DFT results

| formula | symmetry | theory | bulk modulus [GPa] |
|---|---|---|---|
| CuNi$_3$Ti$_2$ | P$\bar{3}$m1 | EAM (force field) | 120 |
| LaH$_2$I | R$\bar{3}$m | SevenNet-0+D3(BJ) (machine-learned potential) | 24 |
| NiCo$_2$RhRu | Cm | PET-OMat-S (machine-learned potential) | 167 |
| ordered Cd$_{0.625}$Hg$_{0.375}$Te | P$\bar{4}$ | PET-OMat-S (machine-learned potential) | 33 |